Calculated properties

With TASK, we obtain for an O vacancy with added S near the interface of amorphous HfO2 on amorphous In3GaZn2O8 (0.5 Å into the amorphous In3GaZn2O8 from interface 1) (remark: one site in one model; shallow levels aren't counted; includes a wider rearrangement of the stack; a more oxidized form may be more stable; a charge that is stable in HSE06 wasn't tried in r2SCAN) a thermodynamically stable charge state with EF at the valence band maximum of amorphous In3GaZn2O8 of 6 e.